* am-InGaZnO4, O atom (bonded to 2 In, 1 Ga and 1 Zn; 3.26 Å from the defect) at an O vacancy (charge +2; the missing O was bonded to 2 In and 1 Zn; nearest metals In at 1.9 Å, In at 2.3 Å, Zn at 2.4 Å, Ga at 3.4 Å and Ga at 3.5 Å): HSE06 on r2SCAN geometries (remark: such values missed their lab check; a learned potential made the glass; includes a lasting rearrangement of the glass) nuclear quadrupole coupling constant C_Q of ¹⁷O 3.89 MHz